Calculated properties

Task: estimate the r2SCAN result for Ni3Fe3Se5S3 (space group Cm).
Answer: maximum on-site magnetic moment 3.49 μB, magnitude of the spin polarization at the Fermi level 67 % and energy by which FM order is favored over the best competing order -81 meV per magnetic atom

Q: What does r2SCAN+rVV10 give for AgTcF7 (space group C2/c, no. 15)?
A: The maximum on-site magnetic moment is 0.98 μB, the saturation magnetic polarisation Js is 0.00 T and the energy by which FM order is favored over the best competing order is -81 meV per magnetic atom.

Q: What does r2SCAN+rVV10 give for TiCoPdAl (space group F-43m)?
A: The maximum on-site magnetic moment is 1.59 μB, the saturation magnetic polarisation Js is 0.00 T, the magnitude of the spin polarization at the Fermi level is 0.0 % and the energy by which FM order is favored over the best competing order is -25.9 meV per magnetic atom.

Q: What does r2SCAN give for Ti5Ga3 (space group I4/mcm, no. 140) (remark: the magnetic order is undecided)?
A: The maximum on-site magnetic moment is 0.65 μB and the magnitude of the spin polarization at the Fermi level is 31 %.

Task: estimate the PBE result for FeCo2 (space group Pnma, no. 62).
Answer: maximum on-site magnetic moment 2.68 μB, saturation magnetic polarisation Js 2.11 T, magnitude of the spin polarization at the Fermi level 72 % and energy by which FM order is favored over the best competing order 170 meV per magnetic atom

Task: estimate the r2SCAN+U result for Ca7Fe2O9 (space group P-3m1).
Answer: maximum on-site magnetic moment 3.55 μB and saturation magnetic polarisation Js 0.00 T

Q: What does r2SCAN give for LaMn2Pt3 (space group Cmmm)?
A: The maximum on-site magnetic moment is 3.91 μB, the saturation magnetic polarisation Js is 0.00 T, the magnitude of the spin polarization at the Fermi level is 0.0 % and the energy by which FM order is favored over the best competing order is -111 meV per magnetic atom.

Q: What does r2SCAN give for Fe8Rh3Al (space group Imm2, no. 44)?
A: The maximum on-site magnetic moment is 3.11 μB, the saturation magnetic polarisation Js is 1.89 T, the magnitude of the spin polarization at the Fermi level is 58 % and the energy by which FM order is favored over the best competing order is 135 meV per magnetic atom.